Calculated properties

At the r2SCAN level, Ir4CoAl5 (P4/mmm, #123) shows a bulk modulus K of 235 GPa.
According to PBEsol, Mg2YIn3 (Cmmm, #65) has a bulk modulus K of 56 GPa.
According to MACE-MPA-0 (machine-learned potential), Ir8In (I4/mmm) has a bulk modulus K of 331 GPa.
At the SevenNet-l3i5 (machine-learned potential) level, CaScAu4 (P4/mmm, #123) shows a bulk modulus K of 81 GPa.
According to PBEsol, AgCuSb (P4/nmm, #129) has a bulk modulus K of 95 GPa.
At the SevenNet-l3i5 (machine-learned potential) level, AgCu2Zn3 (P4/mmm, #123) (remark: doubtful: it relaxed to a cell whose proportions differ from the given one's by over 8%) shows a bulk modulus K of 110 GPa.
According to PBEsol, Au2Ga2Sn (P6_3/mmc, #194) has a bulk modulus K of 89 GPa.
According to HISS, BaCaAuO2Cl (P2/m) has a bulk modulus K of 50 GPa.
According to PBEsol, Ca3Ni2Ga3 (C2/m, #12) has a bulk modulus K of 51 GPa.
At the PET-OMAD-S (machine-learned potential) level, Y2PtSi (Amm2, #38) shows a bulk modulus K of 93 GPa.
According to r2SCAN, ScAgSnS4 (Imma) has a bulk modulus K of 71 GPa.
According to PBEsol, MgRuNiAl (F-43m) has a bulk modulus K of 156 GPa.